Calculated properties

Within HSE06, Pd8Ni3Pt [P1] (remark: doubtful: it includes the strain energy of another functional's geometry) is found to have a ΔE_f of -0.2 eV per atom.
Within HISS, scandium chromite [Pnma] (remark: not the ground state) is found to have a magnetic moment per atom of 0.6 μ_B/atom.
α-calcium fluoride was studied in r2SCAN+rVV10, where its E_onset (α = 10 μm⁻¹) equals 8.806 eV, its reflectivity at 589 nm equals 3.723 %, its n(589 nm) equals 1.478, its imaginary refractive index (589 nm) equals 0.000, its n(193 nm) equals 1.590 and its imaginary refractive index (193 nm) equals 0.000. In experiments on CaF2 (Fm-3m), the refractive index is 1.44 (fluorite, at 589 nm, colorless).
Sc on the Zr site (ScZr) in zirconium monosulfide [P4/nmm] (1 out of 16) was studied in r2SCAN+SOC, where its substitution energy equals -0.8 eV.
Within LDA, the (10-10) surface of Mg2Pd3Sb [P-3m1] (11.7 Å film) is found to have a density of states within about 0.2 eV of the Fermi energy of 0.401 states/eV per atom.
Within r²SCAN, a (100)-oriented slab of Co4 Fe1 Ge1 (thickness: approx. 15 Å, indexing: ordered cell) is found to have a density of states within about 0.2 eV of the Fermi energy of 0.845 states/eV per atom, a degree of spin polarisation around E_F of -62.69 % and a maximum spin magnetic moment on a single atom of 2.850 μB.
Within HSE06, the B2 Ba2 Mg1 S6 (100) surface [C2/m] (slab thickness = 14.9 Å) is found to have a calculated minimum direct band gap of 2.575 eV.
A neutral Ir-on-Ni antisite in CaIrNi [C2/m] (36-atom cell) was studied in PBEsol, where its density of states within about 0.4 eV of the Fermi energy equals 0.725 states/eV per atom.
Cu substituting for Ru in Ba3CaRu2O9 [P-3m1] (25% Cu) was studied in PBEsol, where its degree of spin polarisation around E_F equals 32.27 %.
Within r²SCAN, a neutral Te-on-Pd antisite (TePd) in Pd1 Te4 Ti1 [P-3m1] (simulation box of 24 atoms) is found to have a density of states within about 0.4 eV of the Fermi energy of 0.541 states/eV per atom.
Within LAK, Pb1 S1 Sn1 Te1 [P2_1/m] is found to have a calculated minimum direct band gap of 0.879 eV.
the Cu1 Ni1 (100) surface [Pnma] (slab thickness = 10.5 Å) was studied in HSE06, where its density of states within about 0.2 eV of the Fermi energy equals 0.198 states/eV per atom and its maximum spin magnetic moment on a single atom equals 0.997 μB.
Within r2SCAN+rVV10, Mo on the vanadium site (Mo_V) in B2 VRu (1 out of 16) is found to have a substitution energy of 1.0 eV.
the Hg2 La1 (11-20) surface [P6/mmm] (slab thickness = 12.5 Å) was studied in PBEsol, where its density of states within about 0.2 eV of the Fermi energy equals 0.866 states/eV per atom.
Within OFR2, Ir on the Si site (IrSi) in CaF2-type nickel disilicide (1 out of 16) is found to have a substitution energy of 0.2 eV.
Within HSE06, a neutral native Sr interstitial (Sr_i) in Al2 Cu4 Hf1 Sr1 [P-6m2] (relative to the pure elements, supercell of 32 atoms) (remark: doubtful: it includes the strain energy of another functional's geometry) is found to have a formation energy E_f of 2.6 eV.
Co3 Cu1 Mn2 Ni2 [Fmmm] was studied in PET-OMat-S (machine-learned potential), where its ΔE_f equals 0.0 eV per atom.
Ge5 Se2 Sn3 Te6 [Cm] was studied in HSE06, where its calculated max. energy gap near E_F equals 0.457 eV and its calculated E_LUMO − E_HOMO equals 0.457 eV.
Within HSE06, a neutral Zn monovacancy (VZn) (site 2 of 2) in O6 Sb1 Sc1 Zn2 [R3] (simulation box of 40 atoms) is found to have a calculated max. energy gap near E_F of 3.860 eV, a calculated E_LUMO − E_HOMO of 0.185 eV, a total magnetization of the cell of 2 μB and a maximum spin magnetic moment on a single atom of 0.264 μB.
A neutral Hf vacancy (site 3 of 4) in Hf4Zr4C7N [Cm] (48-atom cell) was studied in r²SCAN, where its density of states within about 0.4 eV of the Fermi energy equals 0.266 states/eV per atom.
Zr6CO2 [P-31m] was studied in SevenNet-0 (machine-learned potential), where its ΔE_f equals -1.3 eV per atom.
Bi1 Ge1 Pt2 [Pbcm] was studied in PBEsol, where its K_0 equals 131 GPa.
AlGeS3 [P-31m] was studied in HSE06+BSE, where its E_b (lowest direct exciton) equals 0.311 eV, its reflectivity at 589 nm equals 22.67 % and its n(589 nm) equals 2.818.
Pd5AuIn2 [I4/mmm] was studied in vdW-DF2 (remark: doubtful), where its density of states within about 0.4 eV of the Fermi energy equals 0.444 states/eV per atom.
Within HSE06, Cl on the F site (ClF) (next to 1 Ga) in weberite-type MgAg2GaF7 (1 out of 28) is found to have a substitution energy of 1.7 eV.
Within TASK, the Ga2 In3 P5 (100) surface [Imm2] (slab thickness = 8.0 Å) is found to have an E_vac − E_CBM of 3.5 eV.
Within r²SCAN, Mo on the Ni site (MoNi) in hexagonal perovskite barium nickelate (doped with 25% molybdenum) is found to have a calculated max. energy gap near E_F of 1.262 eV and a calculated E_LUMO − E_HOMO of 1.262 eV.
The (110) surface of MnPtCuAl [F-43m] (4.2 Å film) was studied in PBEsol, where its work function equals 4.5 eV.
Within r²SCAN, the Fe2 Y5 (100) surface [C2/c] (slab thickness = 7.7 Å) is found to have a work function of 2.6 eV.
Within r²SCAN, Au3 Cu5 [Cmmm] is found to have a length of lattice vector a of 7.457 Å, a b of 7.729 Å, a c-axis lattice parameter of 3.846 Å, a density ρ of 13.62 g/cm³, a nearest-neighbor distance averaged over all atoms of 2.639 Å and an average distance from Au to its 12 nearest neighbors of 2.706 Å.
the Ge1 Ir3 (101) surface [I4/mcm] (slab thickness = 8.8 Å) was studied in r²SCAN, where its work function equals 5.0 eV.
Within SOGGA11, La on the Ti site (LaTi) in rocksalt titanium monocarbide [Fm-3m] (1 out of 16) is found to have a density of states within about 0.4 eV of the Fermi energy of 0.205 states/eV per atom.